DFT results

- gas-phase formation of Sn(CH3)(NH2)3 and CH4 from Sn(CH3)2(NH2)2 and NH3 by protonolysis: r2SCAN-D4//ωB97X-D3(BJ) (remark: the same calculation in ωB97M-V missed its lab check on activation energies) enthalpy of activation at 298 K (singlet pathway, from separated reactants) 136.2 kJ mol⁻¹
- beta-Ga2O3 in C2/m, no. 12, substitutional hafnium impurity at the gallium site next to a substitutional beryllium impurity at the gallium site (Hf_Ga–Be_Ga), charge +1, spin 1/2, on the Ga site with 4 O at a mean 1.84 Å and the Ga site with 6 O at a mean 2.00 Å, about C1 symmetry, nucleus: O with 1 Be at 1.61 Å and 2 Ga at 1.83 to 1.95 Å, 2.67 Å from the atom with the most spin: HSE06 Np↑ − Np↓ in the atom's PAW sphere 0.018 electrons
- Hf0.5Zr0.5O2:Ba (Pca2₁, 3.12% cation-site substitution, 1.56% of O sites vacant for charge balance), (001) film, -1% biaxial strain, Zr16Hf15BaO63 SQS cell, homogeneous polarization switching via the tetragonal phase: GGA-PBEsol (remark: not checked against measurements) ferroelectric switching barrier 61.6 meV per formula unit, energy difference between the reversed and initial states at fixed dopant positions 48.3 meV per formula unit, c-axis spontaneous polarization, half the polarization change on switching 50.6 μC/cm2
- Si-H bond oxidation by HO2⁻ in water (Si cluster model Si(SiH3)3-H), 6 extra explicit waters, c(etchant) = 1 mol/L, oxidation in one step: ωB97M-V/SMD//B3LYP-D4 (remark: this method missed its lab check; probably too high, as this functional overestimates saddles with a long O-O bond) Gibbs energy of activation Δ‡G at 25 °C referenced to the separated reactants (Si–O and H–O bond making, Si–H and O–O bond breaking) 102.0 kJ mol⁻¹
- amorphous In-Ga-Zn-O (In:Ga:Zn = 1:2:1), O atom (bonded to 1 In, 1 Ga and 2 Zn; 2.59 Å from the defect) at interstitial H (charge -1; as H on metal; nearest metals Ga at 1.6 Å, Zn at 2.6 Å, Ga at 2.8 Å, Zn at 2.9 Å and In at 3.0 Å): r²SCAN (remark: not checked against measurements; a learned potential made the glass; usually not the lowest form at this charge; includes a lasting rearrangement of the glass; without the cell's charged background, about 0.2 eV higher per unit of positive charge; with the core hole its sign may differ) O 1s binding energy shift in the initial-state approximation, relative to the O mean in the pristine film -0.21 eV, O 1s BE shift (initial state only, same atom, defective minus pristine) -0.10 eV
- adsorbed bismuth cluster of 4 atoms on clean GaN(10-10), energetically best arrangement flat on the substrate: r2SCAN+rVV10 minimum Bi–Bi distance within the cluster 3.08 Å, shortest interatomic distance to N in the surface 2.27 Å, Bader charge transfer from the cluster to the support (positive when the cluster loses electrons) 1.12 e, ms of the cluster (Hirshfeld, net) 0.0 μ_B, cluster adhesion energy referenced to the unrelaxed gas-phase cluster in its supported shape (positive means bound) 8.08 eV
- wurtzite AlN co-doped with Be (16.7% of cation sites) and Ge (16.7% of cation sites), zero external stress, single Al32Be8Ge8N48 SQS cell, lowest-lying free (unconstrained) switching path found, 48-f.u. cell: HSE06 on r2SCAN+rVV10 geometries (remark: not checked against measurements) ferroelectric switching barrier 86.6 meV per formula unit
- hexagonal La2O3 in P-3m1, N on O's site next to Si on La's site, charge +2, at a 4-fold site of O, C1 symmetry, local vibrational mode: the highest of 5, shared by the defect's N and Si: r²SCAN fraction of the mode's kinetic energy localized on the defect's Si atom 0.40, mode kinetic energy fraction on O at 1.65 Å from the defect's Si 0.36, fraction of the mode's kinetic energy localized on the defect's N atom 0.12, mode kinetic energy fraction on O at 1.66 Å from the defect's Si 0.06, mode kinetic energy fraction on O at 1.53 Å from the defect's N 0.04, angle between the c axis and the displacement of the defect Si atom 83 deg
- Si, interstitial manganese atom next to substitutional gallium (Mn_i–Ga_Si), charge +1, spin 5/2, about C3v symmetry, nucleus: Si with 4 Si at 2.36 to 2.42 Å and 1 Mn at 2.82 Å, 2.82 Å from the atom with the most spin, mean of 3 alike: PBEsol on HSE06 geometries ∫(ρ↑ − ρ↓) dV over the atom's Voronoi cell 0.047 electrons
- substitutional N on an O site near the amorphous Al2O3/amorphous InGa3Zn2O8 interface, 6.3 Å from interface 1 on the amorphous InGa3Zn2O8 side: HSE06 (remark: one site in one model; includes a wider rearrangement of the stack; an unsure charge correction; this method missed its lab check) thermodynamic charge-state transition energy (+5/+4) measured from the valence band top of amorphous InGa3Zn2O8 1.84 eV
- 4H-SiC in P63mc, Cl on C's site next to N on C's site, 4H polytype, charge -1, spin 1/2, on the hexagonal site of C and the hexagonal site of C, about C1 symmetry, nucleus: Cl with 2 Si at 2.14 to 2.43 Å, part of the defect, 2.43 Å from the atom with the most spin: HSE06 (remark: the isotropic part lacks core polarization; in a test radical the isotropic part was over 25% off the all-electron value) a_iso(³⁵Cl) 41.4 MHz, anisotropic ³⁵Cl hyperfine parameter b (A∥ = a + 2b) 3.09 MHz
- reaction RuO(cymene)* → Ru(cymene)* + O* on Ru(10-11), cymene: p-cymene: r2SCAN+rVV10//rev-vdW-DF2 (remark: this method puts whole depositions too far uphill; an adsorbate's ring lies on the surface, and has nearly left its metal) reaction energy at infinite separation of the adsorbed species -0.25 eV
- sinoite (Si2N2O), nitrogen on the oxygen site next to nitrogen on the oxygen site (N_O–N_O), charge +1, spin 1/2, about Cs symmetry, nucleus: N with 3 Si at 1.71 to 1.74 Å, 3.66 Å from the atom with the most spin, mean of 2 alike: r2SCAN on HSE06 geometries CQ(¹⁴N) -2.06 MHz, ∫(ρ↑ − ρ↓) dV over the atom's Voronoi cell 0.013 electrons
- AlSb in F-43m, interstitial Au: DD-RSH-CAM nearest-neighbour Au–Al distance, charge state +1 2.60 Å, nearest-neighbour Au–Al distance, charge state 0 2.65 Å, nearest-neighbour Au–Al distance, charge state -1 2.60 Å
- F-decorated V_N near the interface between Si3N4 and the polar Al0.25Ga0.75N surfaces, 1.4 Å deep in Al0.25Ga0.75N, measured from interface 1, its cation face (0001) adjoining Si3N4: HSE06 (remark: one site in one model; this method missed its lab check) isotropic Ga-69 hyperfine coupling constant of the atom with the largest spin density, charge state +1 1821.9 MHz
- reaction Ti(Cp)* + H* → Ti* + CpH* on Si/Ti-terminated C54-TiSi2(131) (axes a < b < c): RPBE//rev-vdW-DF2 (remark: only an estimate, as no saddle converged) E_act vs. separately adsorbed reactants 2.57 eV
- luzonite Ga0.75Al0.25As, interstitial cobalt atom (Co_i), chemically ordered alloy: HSE06 (remark: a lower state may be missing; a further charge may be stable; this method missed its lab check) most positive stable charge state 1 e, lower limit of the stable charge states 0.00 e
- bare Cu2O(111), reaction ZnEt2 → ZnEt* + Et* (dissociative adsorption), cell area 1.24 nm²: RPBE//r2SCAN+rVV10 (remark: not checked against measurements; includes a rearrangement of the surface; the reference surface relaxed to a lower form) E(pre-reaction complex) − E(surface) − E(gas-phase reactant) -0.15 eV
- Si0.5Ge0.5(100)-(2×1), with one Cl on each dimer atom, surface Ge atom (bonded to 3 Si, and to N of the adsorbate; 2.1 Å below the adsorbate-free surface's top heavy atom) beside intact adsorbed pyridine, coverage 0.82 per nm²: PBEsol ΔSCF on r2SCAN+rVV10 geometries (remark: one random arrangement of the alloy; a 3p hole stands in for the 3d one; a bond of the surface opens) Ge 3d5/2 core ionization energy (relative to the vacuum level of the surface with no adsorbate, calibrated using one experimental peak) 35.65 eV, Ge 3d5/2 BE shift from the substrate signal 0.69 eV
- bilayer of GaSe-type GaInSe2 (Se-Ga-In-Se from the bottom) on GaSe-type GaInSe2 (Se-In-Ga-Se from the bottom) sliding from AbbA BccB to AbbA CaaC stacking, stacking notation starts at the bottom, capitals mark anions: HSE06-D3(BJ) on r2SCAN+rVV10 geometries (remark: not checked against measurements) change in the electrostatic potential jump, upper minus lower vacuum 24.1 mV, switchable 2D polarization (half the absolute change in out-of-plane dipole moment per unit area) 0.107 pC/m
- substitutional As on the Ga site near the As-terminated GaAs(001) surface covered with Al2O3, 8.1 Å into GaAs from interface 2, lower As-terminated (001) GaAs against Al2O3, site bonded to 4 As: r²SCAN (remark: one site in one model; the same calculation in HSE06 missed its lab check) effective electron correlation energy, U_eff, of the defect in charge state +1 0.37 eV
- ZrN in Fm-3m, free-standing 1.78 nm thick (110) film, 11 atomic layers, 300 K, current along [1-10], by projection on atomic spheres: r²SCAN (remark: magnetic here, unlike the bulk, perhaps spuriously) fraction of the ballistic conductance carried by layer 1 from the top (Zr/N) 12.0 %, fraction of the ballistic conductance carried by layer 2 from the top (Zr/N) 6.4 %, fraction of the ballistic conductance carried by layer 3 from the top (Zr/N) 8.5 %, fraction of the ballistic conductance carried by layer 4 from the top (Zr/N) 9.6 %, fraction of the ballistic conductance carried by layer 5 from the top (Zr/N) 9.4 %, fraction of the ballistic conductance carried by layer 6 from the top (Zr/N) 8.3 %
- W2C in P-31m, no. 162, interstitial tin atom (Sn_i): RPBE on r2SCAN geometries (remark: not checked against measurements; a lower, disordered structure isn't counted) E_sol(Sn) vs. bulk Sn 8.19 eV
- non-crystalline Ga-Zn oxide of metal composition Ga:Zn = 1:2, O atom (of a hydroxyl; neighbours Zn at 2.00 Å (which has 4 O), Zn at 2.03 Å (3 O), Zn at 2.05 Å (4 O); H at 0.998 Å; 1.0 Å from the defect) at interstitial H (charge -1; as a hydroxyl; nearest metals Zn at 2.4 Å, Zn at 2.4 Å, Zn at 2.4 Å, Zn at 2.7 Å and Ga at 2.9 Å): LAK on r2SCAN geometries (remark: such values missed their lab check; a learned potential made the glass; it may ionize in a larger cell; metals trap two of the electrons, and in HSE06 such forms are almost never as stable as charge +1; includes a lasting rearrangement of the glass) NQCC C_Q for ¹⁷O -4.94 MHz, electric field gradient asymmetry parameter 0.55